First-principles data

formula, symmetry, case, method, remark, result
ordered Hf0.8Ti0.2Zn, P4/mmm, "(110)-oriented surface, 4.6 Å thick film", PET-OMAD-S (machine-learned potential), -, E_surf 1.9 J/m²
ordered Ga3.5Al3.5O6F, P-1, two solute atoms near each other, HSE06, doubtful: it includes the strain energy of another functional's geometry, energy change ΔE on forming the pair from isolated defects -0.233 eV